Simulation summary

At the PET-MAD-S 1.6 (machine-learned potential) level, tetragonal ZnLa2N2 (I4/mmm) shows a Hill shear modulus of 73.58 GPa, a Hill-averaged Young's modulus of 179.8 GPa, a single-crystal elastic constant C11 of 175.2 GPa, a single-crystal elastic constant C12 of 83.19 GPa, a single-crystal elastic constant C13 of 60.46 GPa and a single-crystal elastic constant C33 of 211.3 GPa. According to DFT (r2SCAN), monoclinic GaSc2BP4 (Pm) has a lowest q = 0 optical phonon frequency ν_opt (minus sign if imaginary) of 64.29 cm^-1.